gaseous TaI5 (name: tantalum pentaiodide) was studied in CCSD(T)//ωB97X-D3(BJ) (remark: not checked against measurements; this method's vertical and adiabatic electronic energies are in an impossible order, so at least one is poor; probably a little low, as the bonds to iodine come out too short), where its anion vertical electron detachment energy (VEDE) equals 2.94 eV.
Within PBE0-D3(BJ)//ωB97X-D3(BJ), gaseous Ge(NH2)(dmamp) (name: amido(1-dimethylamino-2-methyl-2-propoxo)germanium) (remark: not checked against measurements; the ion is at best metastable) is found to have a vertical photodetachment energy of the anion in its rearranged form of 0.65 eV.
gaseous BMe3(SMe2) (name: (dimethyl sulfide)trimethylboron) was studied in PBE0-D3(BJ)//ωB97X-D3(BJ) (remark: not checked against measurements; the ion is at best metastable), where its VDE (anion optimizes to a loose complex of fragments) equals 2.88 eV.
gaseous Ni(CO)3(CNMe) (name: tricarbonyl(methyl isocyanide)nickel) was studied in ωB97M-V//ωB97X-D3(BJ) (remark: not checked against measurements), where its VDE (anion optimizes to a loose complex of fragments) equals 1.44 eV.